Computed values

r2SCAN meta-GGA predicts that the (100) surface plane of TaNb12In3 [No. 47] has a surface energy of 2.16 J/m2.

r2SCAN meta-GGA gives the (0001) surface plane of TlTiSbO6 [No. 149] a surface energy of 0.88 J/m2.

r2SCAN meta-GGA predicts that the (011) surface plane of Rb4NaTa5O15 [No. 6] has a surface energy of 0.92 J/m2.

r2SCAN meta-GGA predicts that the (010) surface plane of Sc3GeTe2 [No. 70] has a surface energy of 0.56 J/m2.

r2SCAN meta-GGA predicts that the (101) surface of C5N4 [I-4] has a surface energy of 1.66 J/m2.

r2SCAN meta-GGA predicts that the (11-22) surface plane of PbSb2O6-type calcium metaantimonate has a surface energy of 1.17 J/m2.

r2SCAN meta-GGA gives the (112) surface plane of Cu2MgGeTe4 [No. 121] (remark: may be polar) a surface energy of 0.40 J/m2.

r2SCAN meta-GGA predicts that the (100) surface plane of pyrochlore lutetium titanate has a surface energy of 1.59 J/m2.

r2SCAN meta-GGA predicts that the (010) surface plane of TaAlB [No. 63] has a surface energy of 1.67 J/m2.

r2SCAN meta-GGA predicts that the (110) surface plane of MgCdZn2Se4 [No. 121] has a surface energy of 0.43 J/m2.

r2SCAN meta-GGA predicts that the (010) surface plane of Y4Al4O11 [No. 1] has a surface energy of 1.59 J/m2.

r2SCAN meta-GGA gives the (130) surface plane of YAuIn2 [No. 63] a surface energy of 0.84 J/m2.

r2SCAN meta-GGA predicts that the (221) surface plane of alpha-PbO2-type magnesium fluoride has a surface energy of 0.87 J/m2.

r2SCAN+rVV10 predicts that the (114) surface plane of Hg2GeSiSb4 [No. 82] has a surface energy of 0.55 J/m2.

r2SCAN meta-GGA gives the (121) surface plane of kesterite Na2ZnSnS4 a surface energy of 0.49 J/m2.

r2SCAN meta-GGA predicts that the (001) surface plane of HfNb2C3 [No. 139] has a surface energy of 1.62 J/m2.